First-principles data

CdMgTe3Zn (space group R3m) by r2SCAN+rVV10 → effective mass of electrons 0.14 m_e
In2MgO6Zn2 (space group R3m), +1% biaxial strain in the (11-20) plane by MACE-MPA-0 (machine-learned potential) → atomic volume 13.4 A^3/atom
ordered SrMg0.5Zn0.5 (space group P4mm) by HSE06 → wavenumber of the lowest-lying optical phonon at the Brillouin zone centre (negative if imaginary) 53.39 1/cm
Al3Ir2RhZr3 (space group P-62m) by r²SCAN → atomic volume 17.3 A^3/atom